Simulation summary

We ran DFT (PBEsol) on NbTaNaKS6 in No. 1 and found that its avg. distance from Ta to its 5 NNs is 2.365 angstrom.
When the Ta-Nb-Au compound TaNbAu in No. 46 is calculated with DFT (r2SCAN), the avg. distance from Ta to its 5 NNs is 2.783 angstrom.
When TaNbO5 in Cm is calculated with hybrid DFT (HSE06), the avg. distance from Ta to its 5 NNs is 1.926 angstrom and the avg. distance from Nb to its 5 NNs is 1.919 angstrom.
When tantalum vanadium selenide (TaV3Se10) in No. 6 is calculated with HSE06+D3, the avg. distance from Ta to its 5 NNs is 2.493 angstrom.